Computed values

rev-vdW-DF2//r2SCAN+rVV10 run on Cl-covered Cu(111) at a coverage of 13.7 Cl atoms/nm², starting from the clean surface, 0.66 nm² surface cell (remark: a rebuilt layer, which a real surface needn't reach; r2SCAN+rVV10 missed its lab check on level shifts) finished: WF = 6.18 eV, Δφ vs. the unmodified surface = 1.12 eV
DFT (LDA) run on rutile TiO2, (001) film clamped to the lattice of SnO2, space group I-4, the ideal rutile cell's axes a ≤ b (remark: the same calculation in PBEsol on the r2SCAN+rVV10 structure missed its lab check) finished: clamped-ion permittivity ε∞,a = 6.51, high-frequency dielectric constant along b = 6.51, clamped-ion dielectric constant in the c direction = 8.50
CCSD(T)//ωB97X-D3(BJ) run on gas-phase dissociative electron attachment e⁻ + SiMe2(OSiH3) → SiMe(OSiH3) + CH3⁻ (remark: not checked against measurements) finished: thermochemical reaction threshold ΔE(0 K) = 2.22 eV
ωB97M-V//ωB97X-D3(BJ) run on the gas-phase ion-pair formation e⁻ + BHCl2 → BCl2⁺ + H⁻ + e⁻ (remark: not checked against measurements) finished: thermochemical reaction threshold ΔE(0 K) = 10.95 eV
DFT-r2SCAN run on BAs (F-43m), antiphase boundary with (110) as its boundary plane, translated parallel to the fault from the ideal position, 10×10²⁰ conduction electrons per cm³ finished: excess volume per unit fault area, ΔV/A = -0.005 Å
DFT-PBEsol run on TiN (Fm-3m), type A step edge (close-packed, square-microfaceted) on the nitrogen-terminated (111) face, one-layer step without reconstruction, taken from a (223) vicinal with 12.0 Å terraces, most stable PBEsol edge at the centre of the chemical potential window, lowest coordination at N (CN 3), 0.33 fewer N per period along the step than bulk and terraces account for (remark: the same calculation in r2SCAN+rVV10 missed its lab check; the unreconstructed terrace may be unstable against steps) finished: E_step per period (μ halfway between the pure-element limits) = -926 meV, formation energy per unit length of step edge (chemical potentials centered between the pure-element bounds) = -310.9 meV/Å, E_step per period (Ti-rich, μ_Ti = μ of pure Ti) = -1574 meV, E_step per period (N-rich, μ_N = μ of pure N) = -278 meV
r2SCAN+rVV10 run on one CO molecule on free-standing monolayer h-BN with a triangular nine-atom hole (six B and three N) whose 9 rim atoms each carry one H (remark: r2SCAN+rVV10 missed its lab check on the few such cases measured; only a gas that has settled in a well meets a barrier) finished: permeation TS energy (gas-phase reference) = -0.001 eV
PBEsol on rescaled r2SCAN geometries (VASP) run on GaP (F-43m), Ge on Ga's site at the intrinsic stacking fault on (111), charge +1, relative to its site in the bulk on the polar fault's lower-energy side (remark: not checked against measurements; uncertain by about 0.005 eV from the potential step across the fault) finished: site energy ΔE in a hexagonal (h) stacking environment, 0.4 Å from the centre of the planar defect towards the cation-terminated face = 0.000 eV, relative defect energy ΔE at a hexagonal (h) site 2.8 Å from the fault mid-plane towards the anion-polar face = 0.005 eV, E_seg (cubic stacking, 3.6 Å from the fault midplane toward the cation face) = -0.003 eV
r2SCAN+rVV10 run on α-quartz SiO2(0001) with 9.7 geminal silanols per nm², etch step (*O)2SiF(OH) + HF(g) + NH3(g) → (*O)2SiF2 + H2O(g) + NH3(g) (HF replacing OH, with NH3 as the proton's relay), 1.44 nm² cell (remark: not checked against measurements; a lower adsorbed state, with the proton already passed, may exist; a proton is already shared or passed in the adsorbed state) finished: total adsorption energy of the two co-adsorbed reactants (negative for exothermic adsorption) = -1.37 eV
optB88-vdW//r2SCAN+rVV10 run on Mo native oxide, modeled as a-MoO3 with 4.1 OH/nm², reaction MoCl5 → MoCl4* + Cl* at a full inhibitor layer of butanethiol (bound by BuSH + OH* → C4H9S* + H2O; 4.1 per nm²), less one molecule per cell,, 1.46 nm² supercell (remark: not checked against measurements; a product has no bond to the surface, and might desorb; a surface atom is drawn up, over an unknown barrier; may be too low, as electrons probably enter the slab's coarsely sampled conduction band; one patch of a glass that a learned potential made) finished: reaction energy with the products still adsorbed, referenced to the separated reactants = -1.81 eV
r2SCAN+rVV10 on r2SCAN geometries run on (110) surface of molybdenum, initially bare, with 4.8 hydrogen atoms added per square nanometer, recoil ejection of H from the surface, outermost H atom with 3 H-Mo bonds to the surface, recoil along the outward surface normal, 0.84 nm² cell, 0 K (remark: the same calculation in r2SCAN missed its lab check on differences between elements' cohesive energies) finished: frozen-geometry removal energy E_rem of neutral H = 3.19 eV
DFT (LDA) run on wurtzite Al0.75Sc0.25N with O on 6.25% of the anion sites and compensating vacancies on 2.08% of the cation sites, stress-free, one quasi-random Al35Sc12N45O3 cell, single domain (remark: not checked against measurements) finished: e33 piezoelectric coefficient = 2.25 C/m2, e31 piezoelectric coefficient = -0.72 C/m2, e15 piezoelectric coefficient = -0.29 C/m2, e31,f = -1.93 C/m2
DFT-r2SCAN run on amorphous InGaZnO4 generated with a cooling rate of 270 K/ps, Ga atom (bonded to 4 O; 3.61 Å from the defect) at an O vacancy holding two H (charge +2; as one H on metal and a hydroxyl; the missing O was bonded to 2 In and 2 Zn; nearest metals Zn at 1.7 Å, Zn at 1.9 Å, In at 2.9 Å, In at 3.4 Å and Ga at 3.5 Å) (remark: such values missed their lab check; a learned potential made the glass; includes a lasting rearrangement of the glass) finished: ⁷¹Ga quadrupole coupling constant (C_Q) = -10.9 MHz, EFG asymmetry parameter η = 0.33
DFT-PBEsol run on anatase TiO2 supercell of 8 formula units with 2 Ti replaced by In and 1 O vacancy, most stable of the configurations tested, unstressed, P1 space group, axes in the ideal anatase setting with a ≤ b (remark: the same calculation in r2SCAN+rVV10 missed its lab check; the anatase cell is probably only metastable; the anatase cell is partly reconstructed) finished: soft-mode frequency (E ∥ a) = 478 cm^-1, polar soft-mode frequency ωSM along b = 174 cm^-1, soft-mode wavenumber along c = 228 cm^-1, soft-mode fraction of the ionic dielectric tensor component ε_ion,aa = 0.13, ratio of the soft-mode dielectric strength to the ionic permittivity along b = 0.09, proportion of the ionic dielectric response along c arising from the soft phonon = 0.18
optB88-vdW//r2SCAN+rVV10 run on bare TiSi2(001) in the C54 phase, reaction MoO2Cl2 → MoO2Cl* + Cl* at a full inhibitor layer of pyridine (bound by pyridine → C5H4N* + H*; 3.8 per nm²), less one molecule per cell,, 1.57 nm² supercell (remark: not checked against measurements; from a constrained structure, not a true saddle; the slab has a lower form) finished: ΔETS (vs. separated reactants) = -4.63 eV
RPA@PBEsol//r2SCAN+rVV10 run on AlMe3 adsorbed on 4H-SiC(0001), with one OH on each top Si atom, coverage 1.02 per nm², intact (remark: not checked against measurements; an idealized termination; counts from the monomer, though the vapour can be largely dimers) finished: ΔE_ads (negative means binding) = -0.56 eV
r2SCAN+rVV10 run on Hf0.5Zr0.5O2:Gd (Pca2₁, 6.25% cation-site substitution, 1.56% of O sites vacant for charge balance), epitaxial constraint: polar phase (001), biaxial strain +1%, orientation of lowest energy for this phase, 1 SQS, Hf15Zr15Gd2O63 finished: average effective coordination number of Gd = 6.4, mean bond length around Gd = 2.298 Å, average effective coordination number of Hf = 6.7, mean bond length around Hf = 2.135 Å, average effective coordination number of Zr = 6.5, mean bond length around Zr = 2.144 Å
HSE06 (relaxed in HSE06) run on N_O defect in a-In-Ga-Zn-O with a cation ratio of In:Ga:Zn = 2:3:1, O site, first coordination shell in the undefected structure: 2 Ga (1.83, 1.87 Å) + 1 In (2.16 Å) (remark: a learned potential made the glass; not checked against measurements, and a related check on crystals missed; one site in one model) finished: energy of the oxygen vacancy filling reaction with half a molecule of N2 (defect charge 0 unfilled and -1 filled, Fermi level at the conduction band minimum, negative if favoured) = -0.27 eV, energy of the oxygen vacancy filling reaction with half a molecule of N2 (defect charge +2 unfilled and -1 filled, Fermi level at the conduction band minimum, negative if favoured) = -0.29 eV
DFT-r2SCAN run on ZrC (Fm-3m) finished: bulk modulus B (uniform strain, no internal relaxation) = 230 GPa
HSE06+D3(BJ)//r2SCAN+rVV10 run on 4-atom Pt cluster on the bare GaN(10-10) surface, without surface reaction (remark: the same calculation in r2SCAN+rVV10 missed its lab check) finished: energy of the heaped or upright form less the flat-lying form = 0.12 eV
RPBE at r2SCAN's lattice run on Si2N2O (Cmc21), V_N–B_Si pair, charge 0, C1 symmetry, local vibrational mode: the highest of 2, mainly a stretch of O-B (remark: its lab check passed, but had no case like this; may lie within the host's longitudinal optical band) finished: harmonic wavenumber ν̃ = 1218 cm^-1
LAK + defect scattering theory run on Mo5Si3 (I4/mcm), Cl_Si, 4a sublattice of Si (remark: not checked against measurements; may not be converged with the cell's size; another form has nearly the same energy) finished: Tr(Δρ0)/(3c) (c → 0) = 15.7 μΩ cm per at.%
optB88-vdW//r2SCAN+rVV10 run on pristine W(110), inhibitor layer of butylamine (bound by BuNH2 → C4H10N* + ½ H2), 1.48 nm² supercell (remark: r2SCAN+rVV10 missed its lab check on layers' densities and losses; this form may be reached only by further steps) finished: saturated surface coverage, with filling stopped when sites run out or the energy gain per further molecule is more than 1.1 eV below that of the first = 6.1 molecules per nm²
DFT-r2SCAN run on wurtzite Al0.67Sc0.33N containing 8.33 at.% boron relative to total cations, (0001) thin film under -2% biaxial strain, one quasirandom Al28Sc16B4N48 supercell (remark: the same calculation in r2SCAN+rVV10 missed its lab check) finished: in-plane optical dielectric constant (perpendicular to c) = 5.08, electronic dielectric constant along [0001] = 5.28
TASK run on an O vacancy with added 2 H near the interface of amorphous Al2O3 on amorphous In3GaZn2O8, 6.7 Å into the amorphous In3GaZn2O8 from interface 2 (remark: one site in one model; shallow levels aren't counted; the passivant doesn't stay bonded at the defect; the defect moves or rebonds away from this site) finished: equilibrium charge state for EF = E_VBM of a-In3GaZn2O8 = 4 e, thermodynamically stable charge state for EF at the a-In3GaZn2O8 CBM = 2 e
DFT-r2SCAN run on amorphous GaZnO_x (Ga/Zn = 1/1), Zn atom (bonded to 4 O; to 3 O without the defect; 3.50 Å from the defect) at an O vacancy (charge +2; the missing O was bonded to 2 Ga and 1 Zn; nearest metals Ga at 1.9 Å, Ga at 2.0 Å, Zn at 2.2 Å, Zn at 3.1 Å and Ga at 3.2 Å) (remark: not checked against measurements; a learned potential made the glass; without the cell's charged background, about 0.2 eV higher per unit of positive charge; with the core hole its sign may differ) finished: initial-state zinc 1s core-electron binding energy minus its mean value in the film without defects = 0.83 eV, Zn 1s BE shift (initial state only, same atom, defective minus pristine) = 0.13 eV
r2SCAN-D4//ωB97X-D3(BJ) run on gas-phase dissociative electron attachment e⁻ + MoCpH(CO)3 → MoH(CO)3⁻ + Cp (remark: not checked against measurements) finished: thermochemical reaction threshold ΔE(0 K) = 1.75 eV
DFT-r2SCAN run on Zr2Si (I4/mcm), jump of one matrix silicon atom into an adjacent vacant silicon site, jump vector (0, 0, -0.5) in fractional coordinates, jump length 2.65 Å (remark: not checked against measurements) finished: migration energy Em = 1.61 eV
DFT-r2SCAN run on NbN (Fm-3m), under uniaxial tension along [100], all other stress components relaxed (remark: in r2SCAN the structure is unstable, or nearly so, even before it's strained) finished: strain energy at 1% tensile strain = 2.1 meV per atom, strain energy at 2.5% tensile strain = 11.9 meV per atom, strain energy at 5% tensile strain = 41.7 meV per atom, strain energy at 7.5% tensile strain = 82.3 meV per atom, strain energy at 10% tensile strain = 128.4 meV per atom, strain energy at 12.5% tensile strain = 176.9 meV per atom
r2SCAN+rVV10 run on clean (001) surface of anatase TiO2, etch step CH3Cl(g) → CH3 (on 1 O) + Cl (on 1 Ti) (CH3Cl breaking its C-Cl bond), 1.28 nm² surface cell finished: QTAIM charge of the reacting Ti atom in the transition state = 2.29 e, QTAIM charge of the reacting O atom in the transition state = -1.08 e, QTAIM charge of the reacting C atom in the transition state = 0.13 e, QTAIM charge of the reacting Cl atom in the transition state = -0.50 e
DFT-PBEsol run on scandium-doped ZrO2, monoclinic P21/c polymorph, 6.25% cation-site substitution, 1.56% of O sites vacant as compensation, fully relaxed, single Zr30Sc2O63 SQS finished: average clamped static dielectric constant = 20.2, lowest principal low-frequency permittivity at constant strain, electronic plus ionic = 17.0, middle eigenvalue of the static dielectric tensor at fixed strain = 21.0, greatest principal value of the static relative permittivity tensor at zero strain change = 22.6
LAK on r2SCAN geometries run on amorphous multicomponent oxide with In, Ga and Zn cations in a mole ratio of 2:1:1, O atom (bonded to 1 In and 3 Zn; 3.08 Å from the defect) at interstitial H (charge +1; as a hydroxyl; nearest metals Zn at 2.4 Å, Ga at 2.5 Å, In at 2.6 Å, In at 2.7 Å and In at 2.7 Å) (remark: such values missed their lab check; a learned potential made the glass) finished: ¹⁷O C_Q = -2.60 MHz